With r2SCAN meta-GGA, we obtain for AsInIr in F-43m a theoretical band gap E_g of 0.00 eV.

Calculations on InPS2Se2 in C2/m with DD-r2SCANH with spin-orbit coupling yield a theoretical band gap E_g of 2.09 eV.

With HSE06+D3, we obtain for Al2AsBi in I-42d a theoretical band gap E_g of 1.49 eV.

Calculations on PtSn3Se2S6 in P-3m1 with HSE06+D3 yield a theoretical band gap E_g of 1.77 eV.

Calculations on AlMoO3 in P63/mmc with r2SCAN+U yield a theoretical band gap E_g of 3.73 eV.

In experiments on VO2 (monoclinic, P21/c), the band gap is 0.7 eV (low-temperature semiconducting phase). Calculations on VO2 in I4/m with r2SCAN+U yield a theoretical band gap E_g of 0.00 eV.

With HSE06 hybrid DFT, we obtain for chalcopyrite BeP2Sn a theoretical band gap E_g of 1.65 eV.

Calculations on Al6Mg5O14 in P2/m with r2SCAN meta-GGA yield a theoretical band gap E_g of 5.02 eV.